Simulation summary

* amorphous HfO2 with 6.7 OH per nm², reaction O-[C6H15Si]* + Hf(NMe2)4 → O-Hf(NMe2)3* + [C6H15Si]NMe2 (Hf(NMe2)4 = tetrakis(dimethylamido)hafnium) at a full inhibitor layer of butyl(dimethylamino)dimethylsilane (bound by SiMe2(nBu)(NMe2) + H* → SiC6H15* + C2H7N; 2.5 per nm²), less one molecule per cell,, 1.19 nm² cell, gas at 10 Pa: transition-state theory on rev-vdW-DF2//r2SCAN+rVV10 (remark: not checked against measurements; from a constrained structure, not a true saddle; one patch of a glass that a learned potential made; with estimated vibrations) log10[k(250 °C)/s⁻¹] for the adsorbed precursor state reacting -4.9